{"compound": "gas-phase reaction Ca(acac)2 → Ca(acac) + acac", "system": "acac: acetylacetonato", "method": "PBE0-D3(BJ)", "r(Ca-O), leaving ligand, reactant geometry [angstrom]": 2.220, "total Wiberg-Mayer bond order to the dissociating ligand": 0.33, "Bader fragment charge of the leaving ligand before dissociation [e]": -0.83, "vertical electronic dissociation energy (unrelaxed fragments) [kJ/mol]": 566}